DFT results

alpha-cristobalite SiO$_2$ (101) surface carrying 4.9 × 10¹⁴ single silanols/cm², band of the Hf-O stretch of OH bonded to Hf and Zr (one mode per cell) at the reacting site after the step Zr-O-H* + HfCl4 → Zr-O-HfCl3* + HCl (earlier: ZrCl4 binds at O-H and loses Cl as HCl, then H2O replaces the grafted group's Cl with OH, releasing HCl (three times)), 1.6 nm² cell by rev-vdW-DF2 (remark: such values missed their lab check in r2SCAN+rVV10; the product may have lower forms; less sure, as it couples to atoms that were held) => ω$_{harm}$ 385 cm-1
bare Ru(0001) surface, band of the rock of CH3 bonded to C (mixed with the wag of CH2 bonded to C and Zn; the 2nd highest in wavenumber of 4 such; one mode per cell) at the reacting site before the step ZnEt* → Zn* + Et* (earlier: ZnEt2 dissociates at its bond to Et), 1.0 nm² cell by PBEsol (remark: such values missed their lab check in r2SCAN+rVV10) => ω$_{harm}$ 1098 cm-1
β-Si3N4(0001) with 6.0 NH2 and 6.0 NH per nm², band of the Si-N stretch of NH2 bonded to Hf and Si (3 modes per cell) at the reacting site before the step N-H* + N-Hf(NH2)3* → (N)2Hf(NH2)2* + NH3 (earlier: HfCl4 binds at N-H and loses Cl as HCl, then NH3 replaces the grafted group's Cl with NH2, releasing HCl (three times)), 1.5 nm² cell by rev-vdW-DF2 (remark: such values missed their lab check in r2SCAN+rVV10) => harmonic freq. (intensity-weighted avg.) 772 cm-1
H-passivated Si(100)-2×1 surface made up of H–Si–Si–H dimers, band of the bend of CH bonded to two C (mixed with the C-C stretch of CH bonded to two C; the 4th highest in wavenumber of 9 such; one mode per cell) at the reacting site after the step Si-H* + SiPh(OMe)3 → Si-SiPh(OMe)2* + MeOH, 1.2 nm² cell by rev-vdW-DF2 (remark: the product may have lower forms) => ω$_{harm}$ 1066 cm-1
aminated monoclinic HfO$_2$(001) with 3.8 bridging NH$_2$ and 3.8 bridging OH per square nanometre, band of the bend of OH bonded to two Hf (mixed with the rock of CH3 bonded to Si; the lower in wavenumber of 2 such; one mode per cell) at the reacting site after the step N-H* + SiMe3(NMe2) → N-SiMe3* + HNMe2, 1.1 nm² cell by rev-vdW-DF2 (remark: such values missed their lab check in r2SCAN+rVV10; the product may have lower forms) => ω$_{harm}$ 836 cm-1
hydroxylated α-Al$_2$O$_3$(0001) surface with 15.3 bridging OH groups per nm², band of the symmetric Ru-C stretch of C bonded to O and Ru (mixed with the symmetric Ru-C stretch of C bonded to three C and Ru; skeletal bend at C bonded to three C and Ru; one mode per cell) at the reacting site after the step Ru(dmbd)(CO)3 → Ru(dmbd)(CO)2* + CO (dmbd = 2,3-dimethylbutadiene), 1.4 nm² cell by PBEsol (remark: such values missed their lab check in r2SCAN+rVV10; the product may have lower forms) => ω$_{harm}$ 486 cm-1